Computed values

When Bi on P's site in zinc-blende AlP (space group F-43m) is calculated with DD-RSH-CAM, the nearest-neighbour distance d_NN of Bi (neighbour: Al), charge +1 is 2.62 angstrom, the displacement of Bi from the lattice site in charge state +1 is 0.09 angstrom, the nearest-neighbour distance d_NN of Bi (neighbour: Al), charge 0 is 2.58 angstrom and the displacement of Bi from the lattice site in charge state 0 is 0.00 angstrom.